Calculated properties

With PET-OMAD-S (machine-learned potential), we obtain for the (1 0 0) surface plane of Sc5SeS5 in C2/m (thickness t = 16.4 Å) a surface energy of 1.6 J/m2.

Calculations on the (10-10) surface plane of Ca2Pd4InSn in P-3m1 (thickness t = 11.8 Å) with r2SCAN yield a surface energy of 1.2 J/m2.

Calculations on the (10-11) surface plane of Au3In3Sn in R-3 (thickness t = 13.1 Å) with r2SCAN yield a surface energy of 0.5 J/m2.

With r²SCAN+rVV10, we obtain for the (0 0 1) surface plane of YNiAu in P21/c (thickness t = 6.8 Å) a surface energy of 1.7 J/m2.

Calculations on the (1 0 0) surface plane of CaAl2Se4 in I422 (thickness t = 14.9 Å) with HISS (remark: doubtful: it includes the strain energy of another functional's geometry) yield a surface energy of 0.2 J/m2.

With r2SCAN, we obtain for the (1 1 0) surface plane of Sc3Ru2Au in P4/mmm (thickness t = 9.2 Å) a surface energy of 1.9 J/m2.

Calculations on the (0 1 0) surface plane of CaYO2Cl in C2/m (thickness t = 7.9 Å) with r2SCAN yield a surface energy of 0.8 J/m2.

With PBEsol, we obtain for the (10-10) surface plane of SrAu2AgAl2 in P-3m1 (thickness t = 11.5 Å) a surface energy of 1.3 J/m2.

With PBEsol, we obtain for the (11-20) surface plane of PtPdNi2 in R3m (thickness t = 5.3 Å) a surface energy of 2.2 J/m2.

With optB86b-vdW, we obtain for the (1 0 1) surface plane of TaAl in I41/amd (thickness t = 10.7 Å) (remark: doubtful: it includes the strain energy of another functional's geometry) a surface energy of 2.3 J/m2.

With SCAN+rVV10, we obtain for the (001) surface of MoAl2 in Cmcm (7.3 Å film) (remark: doubtful: it includes the strain energy of another functional's geometry) a surface energy of 2.6 J/m2.

Calculations on the (1 1 0) surface plane of ordered MgZr0.5Ti0.5 in P4mm (thickness t = 8.4 Å) with r²SCAN+D3(BJ) yield a surface energy of 1.6 J/m2.

With PET-OMat-S (machine-learned potential), we obtain for the (10-10) surface plane of HfCu2Al in P63/mmc (thickness t = 10.8 Å) a surface energy of 2.1 J/m2.

With PBEsol, we obtain for the (11-20) surface of BaZnGa in P63/mmc (6.5 Å film) a surface energy of 0.7 J/m2.

With LDA, we obtain for the (1 1 0) surface plane of Ta4W4Mo3 in C2/m (thickness t = 8.9 Å) (remark: doubtful: it includes the strain energy of another functional's geometry) a surface energy of 3.7 J/m2.

With PBEsol, we obtain for the (11-20) surface plane of V4ZnGeC2 in P-6m2 (thickness t = 5.9 Å) a surface energy of 2.8 J/m2.